First-principles data

Mg3Au4Al4 (Immm) by r2SCAN -> absorption cross section per unit volume of a small sphere in water from 400 to 700 nm 17 μm²/μm³, absorption cross section per unit volume of a small sphere in water from 700 to 1350 nm 2.9 μm²/μm³
Zr5NiSn3 (P63/mcm) by r2SCAN -> absorption cross section per unit volume of a small sphere in water from 400 to 700 nm 14 μm²/μm³, absorption cross section per unit volume of a small sphere in water from 700 to 1350 nm 6.3 μm²/μm³
Ti8In4BN3 (P-3m1) by r2SCAN -> absorption cross section per unit volume of a small sphere in water from 400 to 700 nm 15 μm²/μm³, absorption cross section per unit volume of a small sphere in water from 700 to 1350 nm 4.6 μm²/μm³
Ti6Ni2N (C2/m) by r2SCAN -> absorption cross section per unit volume of a small sphere in water from 400 to 700 nm 14 μm²/μm³, absorption cross section per unit volume of a small sphere in water from 700 to 1350 nm 4.3 μm²/μm³
TaNbMoFe (F-43m) by r2SCAN -> absorption cross section per unit volume of a small sphere in water from 400 to 700 nm 8.8 μm²/μm³, absorption cross section per unit volume of a small sphere in water from 700 to 1350 nm 2.9 μm²/μm³
Sr2Pt3Sn4Ge (P-4m2) by r2SCAN -> absorption cross section per unit volume of a small sphere in water from 400 to 700 nm 22 μm²/μm³, absorption cross section per unit volume of a small sphere in water from 700 to 1350 nm 4.9 μm²/μm³
Au4Zn3 (Im-3m) by r2SCAN -> absorption cross section per unit volume of a small sphere in water from 400 to 700 nm 21 μm²/μm³, absorption cross section per unit volume of a small sphere in water from 700 to 1350 nm 1.2 μm²/μm³
Cu3Au-type NbIr3 by r2SCAN -> absorption cross section per unit volume of a small sphere in water from 400 to 700 nm 5.5 μm²/μm³, absorption cross section per unit volume of a small sphere in water from 700 to 1350 nm 2.9 μm²/μm³